formula, symmetry, functional, result
ScZrPdIn, P4mm, DFT-r2SCAN, Im ε_inter at ħω = 0.5 eV 50; Im ε_inter at ħω = 0.75 eV 39; Im ε_inter at ħω = 1 eV 34; Im ε_inter at ħω = 1.25 eV 21; Im ε_inter at ħω = 1.5 eV 19; Im ε_inter at ħω = 2 eV 19
La2Ni3PdGe4, P-4m2, DFT-r2SCAN, nearest-neighbour Ni–Ge distance 2.42 Å; nearest-neighbour Pd–Ge distance 2.50 Å; nearest-neighbour La–Ge distance 3.20 Å
tetragonal MnInCl2F, P4/mmm, r2SCAN+U, highest spin moment in any atom-centred sphere 4.10 μ_B
hexagonal SrMn3Ge2, P6_3/mmc, DFT-r2SCAN, Ge local moment -0.10 μ_B